Computed values

We ran PET-OMat-S (machine-learned potential) on AlAg2Cu5 (space group C2/m) (remark: without LO-TO splitting) and found that its highest phonon wavenumber at q = 0 (without LO–TO splitting) is 256 1/cm.
When Ni3AuSn2 (space group P6/mmm, no. 191) (P6/mmm-ordered, unlike-pair fraction 33%) is calculated with hybrid DFT (HSE06) (remark: doubtful: it includes the strain energy of another functional's geometry), the energy measured from that of the P6/mmm ordering with an unlike-pair fraction of 67% is -28.08 meV/atom.
We ran SCAN+rVV10 on Sr2TaO4 (space group I4/mmm, no. 139) and found that its formation energy is -3.14 eV atom⁻¹.
When Mg2TeSe5 (space group C2/c, no. 15) is calculated with DFT (r2SCAN), the ρ is 4.633 g/cm³, the avg. NN distance r_NN is 2.580 angstrom, the a-axis lattice constant is 12.62 angstrom, the b is 7.035 angstrom, the length of lattice vector c is 9.402 angstrom and the angle β between the conventional lattice vectors a and c is 101.3 deg.
When Hf2TiFe4Ge4 (space group Immm, no. 71) is calculated with DFT-PBEsol, the ρ is 9.704 g/cm³, the avg. NN distance r_NN is 2.448 angstrom, the a-axis lattice constant is 3.828 angstrom, the b is 6.482 angstrom, the length of lattice vector c is 12.67 angstrom and the Ti-site bond length averaged over the 6 nearest neighbours is 2.691 angstrom.
We ran DFT-PBEsol on GaAl3P2As2 (space group Cmm2) and found that its formation energy is -0.46 eV atom⁻¹.
We ran DFT (r2SCAN) on Zr5Bi (space group Cmmm, no. 65) and found that its a-axis lattice constant is 4.473 angstrom, its b is 14.45 angstrom, its length of lattice vector c is 4.330 angstrom, its ρ is 7.891 g/cm³ and its avg. NN distance r_NN is 3.113 angstrom.
We ran DFT (r2SCAN) on ZnO (space group P3m1, no. 156) and found that its a-axis lattice constant is 3.237 angstrom, its length of lattice vector c is 15.72 angstrom, its ρ is 5.685 g/cm³, its avg. NN distance r_NN is 1.975 angstrom, its minimum first-shell distance around O is 1.974 angstrom and its distance from O to its farthest first-shell neighbor is 1.984 angstrom. As measured, ZnO (wurtzite, P63mc) has a density of 5.675 g/cm³ (298 K, X-ray).
We ran r2SCAN+D3(BJ) on AuCN (space group R3m, no. 160) and found that its computed VBM–CBM gap is 3.18 eV.
When S (space group P4_2/mnm, no. 136) (under 4 GPa pressure) is calculated with r2SCAN+D3(BJ)+SOC (remark: doubtful), the D(E) averaged from about 0.2 eV below to about 0.2 eV above E_F is 0.515 states/eV per atom.
When CuAgSbO3 (space group Pc, no. 7) (under 5 GPa pressure) is calculated with hybrid DFT (HSE06), the cell volume per atom is 12.8 A^3/atom.
We ran rev-vdW-DF2 on Nb2ReS6 (space group Cm, no. 8) and found that its D(E) averaged from about 0.2 eV below to about 0.2 eV above E_F is 0.418 states/eV per atom.
We ran PBEsol+SOC on MoRh (space group P4/mmm, no. 123) ((001) plane strained biaxially by -2.4%) and found that its D(E) averaged from about 0.2 eV below to about 0.2 eV above E_F is 0.583 states/eV per atom and its average v_F is 6.877 10⁵ m/s.
When CrHgO2 (space group R-3m) (spins parallel) is calculated with hybrid DFT (HSE06), the computed VBM–CBM gap is 0.00 eV.
When YNi2Ga (space group P63/mmc) (-3% biaxial strain in the (0001) plane) is calculated with DFT (r2SCAN), the cell volume per atom is 15.7 A^3/atom.
When CuPdAu7 (space group P-31m) is calculated with TM, the D(E) averaged from about 0.4 eV below to about 0.4 eV above E_F is 0.353 states/eV per atom.
When GdLa3O (space group P4/mmm, no. 123) is calculated with hybrid DFT (HSE06), the computed VBM–CBM gap is 0.00 eV.
When RuCo5Cu2 (space group P-6m2, no. 187) is calculated with DFT-PBEsol, the formation energy is 0.15 eV atom⁻¹.
When C2H4N2O2 (space group P2_1/c, no. 14) (under 6 GPa pressure) is calculated with DD-RSH-CAM, the computed VBM–CBM gap is 6.49 eV.
When Nb3GeN (space group Cmcm) is calculated with DFT-PBEsol, the ρ is 8.552 g/cm³, the avg. NN distance r_NN is 2.251 angstrom, the a-axis lattice constant is 3.307 angstrom, the b is 10.45 angstrom, the length of lattice vector c is 8.211 angstrom and the Nb-site bond length averaged over the 2 nearest neighbours is 2.167 angstrom.
We ran r2SCANh on Li4SnSiS6 (space group P1, no. 1) (+4.5% uniaxial deformation along [100], cell otherwise fixed) and found that its computed VBM–CBM gap is 3.41 eV.
We ran CHGNet 0.3.0 (machine-learned potential) on La4As2SSe2 (space group C2/m, no. 12) (uniaxial strain ∥ [010]: +2%) and found that its cell volume per atom is 30.0 A^3/atom.
We ran mTASK on BaAgAlF6 (space group P312, no. 149) and found that its computed E_g (direct) is 5.622 eV.
When HfSnPtS6 (space group P312, no. 149) is calculated with hybrid DFT (HSE06), the computed VBM–CBM gap is 2.17 eV.
We ran hybrid DFT (HSE06) on CsCl-type CaTe (under 1 GPa pressure) and found that its computed E_g (direct) is 0.351 eV.
When Nb4SSe6Te (space group Cm, no. 8) is calculated with r2SCAN+D3(BJ), the formation energy is -0.96 eV atom⁻¹.
When MoOBr4 (space group I4) is calculated with DFT (LDA), the formation energy is -1.47 eV atom⁻¹.
When SrCuO2 (space group Cmcm) (+1% uniaxial strain along [010]) is calculated with DFT (r2SCAN), the distance from O to its farthest first-shell neighbor is 1.960 angstrom and the mean transverse normal strain is -0.373 %.
When AuBiOSe (space group P4/nmm, no. 129) is calculated with hybrid DFT (HSE06), the ρ is 11.03 g/cm³, the avg. NN distance r_NN is 2.569 angstrom, the a-axis lattice constant is 3.962 angstrom, the length of lattice vector c is 9.609 angstrom and the Au-site bond length averaged over the 8 nearest neighbours is 2.801 angstrom.
We ran DFT-PBEsol on Sc6Mn3AlGa2C3 (space group C2/m) (-0.8% uniaxial strain along [100]) and found that its D(E) averaged from about 0.4 eV below to about 0.4 eV above E_F is 0.449 states/eV per atom, its elastic strain energy is 0.610 meV/atom and its uniaxial normal stress (compression negative) is -1.610 GPa.
When Zr3TaNb8 (space group R3m, no. 160) is calculated with hybrid DFT (HSE06), the D(E) averaged from about 0.4 eV below to about 0.4 eV above E_F is 1.293 states/eV per atom.
We ran AK13 on HfW2Se8 (space group P-3m1, no. 164) and found that its computed E_g (direct) is 0.909 eV.